DFT results

Calculations on gaseous CoOF (name: fluorooxocobalt) with PBE0-D3(BJ)//ωB97X-D3(BJ) (remark: the triplet is spin-contaminated, so the true gap may differ much) yield an electronic energy of the triplet relative to the quintet of 0.59 eV. Calculations on Pd3Pb (Pm-3m) (r2SCAN structure) with r²SCAN + SOC + Boltzmann transport with a constant mean free path (remark: the same calculation in r2SCAN missed its lab check) yield an ordinary weak-field Hall coefficient at 295 K (negative if electron-like) of 81.8 ×10⁻¹⁰ m³/C. Calculations on anatase-type TiO2 containing 1 interstitial H and 1 Ti-site Gd for every 8 formula units (space group P1, lowest-energy configuration sampled, fully relaxed at zero pressure, a ≤ b in the parent anatase frame, single domain, strain held fixed, 0 K) with PBEsol (remark: the same calculation in r2SCAN+rVV10 missed its lab check; the cell is polar, so this may be a frozen ferroelectric's response) yield a mean static permittivity of 47.5, a static permittivity along a of 40.2, a static permittivity along b of 76.8 and a static permittivity along c of 25.6. Calculations on an O atom (neighbours Ga at 1.84 Å (which has 4 O), Ga at 2.05 Å (6 O), In at 2.16 Å (5 O); 3.23 Å from the defect) at an O vacancy (charge +1; the missing O was bonded to 1 In and 2 Zn; nearest metals In at 2.0 Å, Zn at 2.0 Å, Zn at 2.5 Å, In at 3.4 Å and In at 3.4 Å) in a-In–Ga–Zn–O with cation ratio In:Ga:Zn = 1:3:2 with LAK on r²SCAN geometries (remark: a learned potential made the glass; this form is never the stable one in HSE06) yield a net s spin on the atom (in its PAW sphere) of 0.004 electrons and a net p spin on the atom (in its PAW sphere) of 0.047 electrons. With ωB97M-V/SMD//B3LYP-D4 with 12 explicit outer waters plus a DLPNO-CCSD(T) correction found without them, we obtain for the binding of F⁻ to [MoF6(H2O)] in water to give [MoF7]⁻ and H2O (remark: the same calculation in ωB97M-V/SMD missed its lab check; the method's mean absolute error on like measurements is 2.3 log units) a log10 of the binding constant at 25 °C of 5.5. With r²SCAN+rVV10, we obtain for one He atom in HfSiO4 in non-crystalline form (at the bottleneck of one simulation cell, within a ring of 2 Hf, 4 Si and 6 O, centered 1.93 Å from the nearest atom of the unperturbed glass, shortest contact He···O 2.18 Å) (remark: a learned potential made the glass) a length of the hop over the barrier of 5.7 Å, a largest net move of an atom of the glass in the hop over the barrier of 0.1 Å, a barrier of that single hop from its shallower side (at coarser settings) of 0.39 eV and a barrier of that single hop from its deeper side (at coarser settings) of 0.52 eV. With r²SCAN, we obtain for Se on Si's site at the single Shockley stacking fault (4,2) on (0001) in SiC (P63mc) (6H polytype, Zhdanov numbers counted towards the Si face, charge 0) a Bader charge of Se (on the site nearest the fault plane) of 0.44 e, a distance from Se to its nearest atom (on the site nearest the fault plane) of 1.944 Å, a Bader charge of Se (far from the fault) of 0.68 e, a distance from Se to its nearest atom (far from the fault) of 1.982 Å and a relaxation volume (far from the fault) of 8.7 Å³. Calculations on the gas-phase reaction WCl5(OMe2) → WCl5 + Me2O with a collision-limit estimate on PBE0-D3(BJ) (remark: not checked against measurements; spin-orbit coupling is treated only roughly) yield a log10 of an upper bound on the high-pressure rate constant in s⁻¹ (200 °C) of 10.2, a log10 of an upper bound on the high-pressure rate constant in s⁻¹ (300 °C) of 11.5 and a log10 of an upper bound on the high-pressure rate constant in s⁻¹ (400 °C) of 12.4. Calculations on one Re atom on free-standing graphene with a divacancy whose 4 rim atoms each carry one H with rev-vdW-DF2 on r²SCAN+rVV10 geometries (remark: the same calculation in r2SCAN+rVV10 missed its lab check; a second code binds it more weakly; the highest hop lies on one face, not in the crossing) yield an energy relative to the free atom (at the transition state for passing through) of -0.31 eV. With rev-vdW-DF2, we obtain for the hexagonal MoSi2(10-11) surface (Si-terminated) containing one P-on-Mo point defect at a depth of 4.6 Å (remark: this method missed its lab check on pure metals) a substitution energy (P taken from gaseous PH3 minus 3/2 H2, Mo returned to solid Mo) of 3.85 eV. With DD-PBE0 on HSE06 geometries, we obtain for a carbon-vacancy complex (C_Si–v_Si) in c-elemental silicon (spin-1/2 center with charge -1, near-Cs symmetry) a net spin on all the C atoms of 0.03 electrons and a net spin on all the Si atoms of 0.97 electrons. With optB88-vdW//PBE0-D3(BJ), we obtain for the gas-phase reaction Al(N(CH3)2)2(dmap) → Al(CH3NCH2CH(CH3)O)(N(CH3)2)2 + CH3 (dmap: 1-dimethylamino-2-propoxide) (remark: not checked against measurements) a reaction enthalpy at 298 K of 260.3 kJ/mol.